Computed values

a-HfO2 slab with 6.7 surface OH per nm², reaction [C4H9O3P]H* + Ru(EtCp)2 → [C4H9O3P]Ru(EtCp)* + EtCpH (Ru(EtCp)2 = bis(ethylcyclopentadienyl)ruthenium) at a full inhibitor layer of butylphosphonic acid (bound by BuPO3H2 + OH* → PC4H10O3* + H2O; 3.3 per nm²), less one molecule per cell,, 1.19 nm² cell, gas at 10 Pa by transition-state theory on r²SCAN+rVV10 (remark: not checked against measurements; from a constrained structure, not a true saddle; one patch of a glass that a learned potential made; with estimated vibrations) => log₁₀ of the Arrhenius prefactor for the surface reaction starting from the adsorbed state, in s⁻¹, at 250 °C 12.2, log10 of the first-order rate constant for reaction of the adsorbed species, in s⁻¹, at 250 °C -15.4
amorphous In-Ga-Zn oxide (In:Ga:Zn = 4:1:1), O atom (neighbours Ga at 1.94 Å (which has 5 O), Zn at 2.05 Å (4 O), In at 2.21 Å (5 O), In at 2.23 Å (6 O); 2.57 Å from the defect) at an O vacancy (charge +2; the missing O was bonded to 3 In and 1 Zn; nearest metals Zn at 2.1 Å, In at 2.4 Å, In at 2.7 Å, In at 2.8 Å and Ga at 3.2 Å) by HSE06 ΔSCF on r²SCAN geometries (remark: not checked against measurements; a learned potential made the glass; includes a lasting rearrangement of the glass; without the cell's charged background, about 0.2 eV higher per unit of positive charge) => O 1s core-level shift (CLS) from the mean O binding energy in the pristine film 0.74 eV
adlayer of RhCp on Rh(211), 1.07 nm² cell by optB88-vdW//rev-vdW-DF2 (remark: not checked against measurements) => average formation energy per adsorbate with respect to solid Rh, CH4 gas and H2 gas, 0.9 adsorbates/nm² 4.09 eV, average formation energy per adsorbate with respect to solid Rh, CH4 gas and H2 gas, 1.9 adsorbates/nm² 4.10 eV, average formation energy per adsorbate with respect to solid Rh, CH4 gas and H2 gas, 2.8 adsorbates/nm² 4.25 eV, average formation energy per adsorbate with respect to solid Rh, CH4 gas and H2 gas, 3.7 adsorbates/nm² 4.50 eV
amorphous Al2O3, one He atom by transition-state theory on rev-vdW-DF2 on r²SCAN+rVV10 geometries (remark: not checked against measurements; a learned potential made the glass; uncertain by an order of magnitude or more; a real film may be far more permeable) => log10 permeability in mol/(m s Pa) at 25 °C (dilute-gas limit, median of 5 cells) -41.8, log10 permeability in mol/(m s Pa) at 200 °C (dilute-gas limit, median of 5 cells) -31.4, log10 permeability in mol/(m s Pa) at 400 °C (dilute-gas limit, median of 5 cells) -26.1
F_ad on free-standing ML 2H-WS2 by r²SCAN+rVV10 (remark: not checked against measurements) => E^f[D^0] with F2(g) as the reservoir -0.46 eV
Ti on Hf's site in a stack of monoclinic HfO2(010) between TiN(001) electrodes, 3.3 Å from the electrode's outer plane at interface 1, in the monoclinic HfO2, at a site bonded to 7 O, 9.4×10¹³ per cm² by PBEsol (remark: one site in one model; includes another atom's leaving its site; includes a wider rearrangement of the stack; not checked against measurements) => formation energy at the electrode's Fermi level (against hcp Ti and hcp Hf) 1.05 eV
Ru (#194), point defect Ag_Ru by PBEsol on r²SCAN geometries (remark: not checked against measurements) => dissolution energy of Ag, referenced to bulk Ag 1.89 eV
4H-SiC (P63mc) with P on 1.56% of the Si sites (7.6×10²⁰ cm⁻³), periodic array of neutral dopants, site beside 4 C (quasi-cubic), at the undoped r2SCAN lattice, a competing form, moved to the site beside 4 C (hexagonal), site symmetry 3m by r2SCAN (remark: not checked against measurements) => E − E(preferred form, site symmetry 3m) 0.04 eV, avg. NN bond length at the P atom 1.827 Å, shortest distance from P to an atom in its first coordination shell 1.824 Å, d_max(P–NN) 1.835 Å, shift of P away from its nominal lattice site 0.01 Å
gas-phase oxidative addition MoCp2 + CH4 → MoH(CH3)Cp2 by transition-state theory with Eckart tunneling on ωB97M-V//ωB97X-D3(BJ) (remark: this method missed its lab check on rates; needs a change of spin, so may be far slower; may be far slower at low pressure) => log10 of the HPL rate coefficient (cm³ molecule⁻¹ s⁻¹) on the singlet PES at 100 °C -23.8, log10 of the HPL rate coefficient (cm³ molecule⁻¹ s⁻¹) on the singlet PES at 200 °C -21.8, log10 of the HPL rate coefficient (cm³ molecule⁻¹ s⁻¹) on the singlet PES at 300 °C -20.4, log10 of the HPL rate coefficient (cm³ molecule⁻¹ s⁻¹) on the singlet PES at 400 °C -19.3
wurtzite AlN, point defect Si_Al, charge +1, no free-carrier scattering, 1e20 defects/cm³ by PBEsol (partly with r²SCAN force constants) + T-matrix and Boltzmann transport (remark: the same calculation in r2SCAN missed its lab check on dopants that give free carriers; the defect's scattering is probably a little low) => ⟨τ_ph-def⁻¹⟩ at 2 THz (IFC perturbation only) 0.029 ns⁻¹, ⟨τ_ph-def⁻¹⟩ at 3 THz (IFC perturbation only) 0.18 ns⁻¹, ⟨τ_ph-def⁻¹⟩ at 4 THz (IFC perturbation only) 0.66 ns⁻¹, ⟨τ_ph-def⁻¹⟩ at 6 THz (IFC perturbation only) 5.2 ns⁻¹, ⟨τ_ph-def⁻¹⟩ at 8 THz (IFC perturbation only) 25 ns⁻¹, ⟨τ_ph-def⁻¹⟩ at 12 THz (IFC perturbation only) 20 ns⁻¹
5-atom Ag cluster on Si(100)-(2×1):H with one H on each dimer atom, unreacted with the surface by rev-vdW-DF2 (remark: the same calculation in r2SCAN+rVV10 missed its lab check) => energy of the heaped or upright form less the flat-lying form 0.07 eV
HBr on 1 ML OH-capped 4H-SiC(0001) (one OH atop each top Si), coverage 1.02 per nm², intact by rev-vdW-DF2//r²SCAN+rVV10 (remark: not checked against measurements; an idealized termination) => E_ads (negative for stable adsorption) -0.27 eV
initially clean anatase TiO2(101) after adsorption of 0.9 HCl/nm², 1.16 nm² cell by r²SCAN+rVV10 => mean Bader charge of added H bonded to 1 O 0.63 e, mean H-O bond distance for added H coordinated to 1 O 0.974 Å
bare NiAl(110) surface, C atom (bonded to 2 H and C, and to Ni of the surface; one of 2 alike) of intact adsorbed C2H4, coverage 1.08 per nm² by r²SCAN+rVV10 => shortest C-H bond distance 1.08 Å, longest C-H bond distance 1.09 Å, bond length d(C-C) 1.42 Å, C–Ni bond length to the surface 2.07 Å, Δz above the uppermost heavy atom of the adsorbate-free surface 2.1 Å
otherwise H-terminated Ge(001)-(2×1), reaction Cl* + H* → HCl(g) (recombinative desorption; both atoms leave one Ge atom) with both atoms from the first of two neighbouring top atoms that aren't dimerised (GeH-Cl and GeH-H), 2.56 nm² cell by r²SCAN+rVV10 (remark: not checked against measurements) => overall reaction energy, products separated 1.50 eV, reaction energy, final state = products on the surface before desorption 1.29 eV, ΔE_des of the gaseous product 0.21 eV
InGaZnO4 (amorphous), In atom (bonded to 5 O; 2.92 Å from the defect) at interstitial H (charge +1; as a hydroxyl; nearest metals Ga at 2.4 Å, In at 2.5 Å, In at 2.7 Å, In at 2.9 Å and In at 3.0 Å) by LAK on r²SCAN geometries (remark: such values missed their lab check, which had only other elements; a learned potential made the glass; the sign means little, as η is near 1) => C_Q(¹¹⁵In) 284 MHz
surface-bound MoON on (001)-oriented, Mo/N-terminated beta-phase Mo2N by rev-vdW-DF2 => shortest Mo-Mo bond length at the adsorbate/surface interface 2.51 Å, nearest surface Mo distance from adsorbate N 2.07 Å, nearest surface Mo distance from adsorbate O 2.02 Å, Mo-N bond length of the adsorbed species 1.82 Å, Mo-O bond length of the adsorbed species 1.84 Å
the gas-phase reaction Sn(tBu)(NMe2)3 + HF → SnF(NMe2)3 + isobutane by transition-state theory on ωB97M-V//PBE0-D3(BJ) (remark: not checked against measurements; the barrier from the reactants' complex may be much higher) => log10 of the effective first-order rate constant in s⁻¹ for 100 Pa of coreactant at 200 °C -9.1, log10 of the effective first-order rate constant in s⁻¹ for 100 Pa of coreactant at 300 °C -7.1, log10 of the effective first-order rate constant in s⁻¹ for 100 Pa of coreactant at 400 °C -5.6
hydrolytic cleavage of the silicon–oxygen bond of the SiO2 model compound Si(OSiH3)2(OH)-OSiH3 facilitated by aqueous H3PO4, 3 further explicit waters, etchant at 1 mol/L, an alternative to the lowest path found, associative path by PBE0-D3(BJ)/SMD//B3LYP-D4 (remark: this method missed its lab check) => Δ‡G at 25 °C (greatest increase from the reactants or any preceding local minimum) 91.2 kJ mol⁻¹
the reaction AlClI* → AlI* + Cl* on Al/Rh-terminated RhAl(110) by harmonic transition-state theory on RPBE//rev-vdW-DF2 (remark: a pose with a barely broken bond is lower; a lower path, on which other bonds change too, may exist) => log₁₀ of the forward rate constant k_f (s⁻¹) at 200 °C 6.2, log₁₀ of the forward rate constant k_f (s⁻¹) at 300 °C 7.2, log₁₀ of the forward rate constant k_f (s⁻¹) at 400 °C 8.0
a-SiO2 slab with 4.1 surface OH per nm², reaction [C4H10O2Si]H* + HfCp(NMe2)3 → [C4H10O2Si]Hf(C5H5)(NMe2)2* + HNMe2 (HfCp(NMe2)3 = (cyclopentadienyl)tris(dimethylamido)hafnium) at a full inhibitor layer of butyltrihydroxysilane (bound by Si(nBu)(OH)3 + H* → SiC4H11O2* + H2O; 2.8 per nm²), less one molecule per cell,, 1.45 nm² cell, gas at 10 Pa by transition-state theory on HSE06-D3(BJ)//r²SCAN+rVV10 (remark: not checked against measurements; one patch of a glass that a learned potential made; the slab has a lower form; with estimated vibrations) => log10 of the reverse rate constant in s⁻¹ at 250 °C 7.2, log10 of the reactive uptake coefficient at 250 °C 0.0
gas-phase reaction Cu(dmamp) → Cu + dmamp, dmamp: 1-dimethylamino-2-methyl-2-propoxo by a collision-limit estimate on PBE0-D3(BJ) (remark: not checked against measurements) => log10 of the upper limit to the high-pressure-limit rate constant (s⁻¹) at 200 °C -12.1, log10 of the upper limit to the high-pressure-limit rate constant (s⁻¹) at 300 °C -7.0, log10 of the upper limit to the high-pressure-limit rate constant (s⁻¹) at 400 °C -3.3
wurtzite GaN, point defect Rh_i, net spin 2 μB at charge +1 and 1 μB at charge 0 by HSE06 + one-dimensional multiphonon theory (remark: one vibration describes it poorly; from an extrapolated curve; such values missed their lab check badly, and real capture can be far faster) => σ_p (direct multiphonon, 300 K, q = 0) 2.8e-23 cm², σ_p (direct multiphonon, 150 K, q = 0) 6.9e-24 cm², σ_p (direct multiphonon, 450 K, q = 0) 1.3e-22 cm², hole capture coefficient C_p at 300 K by direct multiphonon capture, initial charge state 0 2.8e-16 cm³/s, activation energy of the hole capture cross section near 300 K for charge state 0 0.08 eV
isolated neutral P–Ba atom pair, lowest electronic state found, classical scattering by the repulsive part of the potential, by centre-of-mass energy by scalar-relativistic Hartree-Fock (remark: not checked against measurements) => transport cross section at 100 eV 4.83 Å², transport cross section at 300 eV 2.80 Å², transport cross section at 1000 eV 1.35 Å², transport cross section at 3000 eV 0.638 Å²
w-AlN with 6.25% O on the anion sublattice and 2.08% compensating vacancies on the cation sublattice, (0001) film at -2% biaxial strain, Al47N45O3 cell by r²SCAN+rVV10 => mean Z* of Al normal to the c axis 2.52 e, average cc component of the Born effective charge tensor of Al 2.66 e, mean Z* of N normal to the c axis -2.50 e, average cc component of the Born effective charge tensor of N -2.61 e, mean Z* of O normal to the c axis -1.97 e, average cc component of the Born effective charge tensor of O -2.52 e
gas-phase dissociative ionization e⁻ + AlMe2(OiPr) → AlMe2⁺ + OiPr + 2 e⁻ by CCSD(T)//ωB97X-D3(BJ) (remark: not checked against measurements) => thermodynamic energy threshold E_thr at 0 K 11.35 eV
hydrogenated amorphous silicon carbon nitride (SiCN:H) with 39 at.% H (model composition Si36N22C28H54), reaction Si-H + HBr → Si-Br + H2 of one molecule with one Si-H bond, at one 1.5 Å bond picked for a low transition state, with the attacked Si bonded to 1 H, 1 N and 2 C, and the leaving H to 1 Si, at the transition state by r²SCAN+rVV10 (remark: the glass is a bond-switching model; the highest of 2 saddles) => q_Bader(attacked Si) 2.80 e, Bader charge on the leaving H atom -0.17 e, partial charge (Bader) on the molecule's Br -0.74 e, net atomic charge of the transferred H from Bader analysis 0.13 e
process AlF2Cl(g) + e⁻ → AlF2(g) + Cl⁺(g) + 2e⁻ by ωB97M-V//ωB97X-D3(BJ) (remark: not checked against measurements) => thermodynamic energy threshold E_thr at 0 K 18.03 eV
O-vacancy defect near the interface of an amorphous SiO2 film on amorphous InGaZnO4 (model #2), 1.8 Å into the amorphous SiO2 from interface 2, total charge 0, reaction: the O vacancy + H2 → 2 H on its cations by r²SCAN + harmonic transition-state theory (remark: one path at one site in one model; only H's modes are counted; no tunnelling; not checked against measurements) => ratio of forward rate constants for H and D, k_f(H)/k_f(D), at 125 °C 2.3, ratio of forward rate constants for H and D, k_f(H)/k_f(D), at 400 °C 2.1, k_r,H/k_r,D at 125 °C 2.4, k_r,H/k_r,D at 400 °C 1.8
antiferrodistortive SrTiO3, point defect Va_Ti, charge -3, spin 1/2, about C1 symmetry, nucleus: Sr with 12 O at 2.60 to 3.05 Å, 3.05 Å from the atom with the most spin, mean of 2 alike by PBEsol on HSE06 geometries (remark: this charge is never the stable one; some of the distortion may be the host's own) => ⁸⁷Sr QCC (eQV_zz/h) 16.4 MHz, net unpaired spin inside the atomic Voronoi polyhedron 0.000 electrons
dissociative attachment of a free electron to an isolated TeF molecule producing Te and F⁻ by CCSD(T)//ωB97X-D3(BJ) (remark: not checked against measurements) => thermodynamic energy threshold E_thr at 0 K 0.13 eV
cation-codoped polar orthorhombic ZrO2 containing Sr (3.12% of cation sites) and W (3.12% of cation sites), stress-free, one quasi-random Zr30SrWO64 cell by r²SCAN+rVV10 => volume per cation 34.17 Å³, ⟨δ_polar⟩ of the anions from fluorite sites 0.282 Å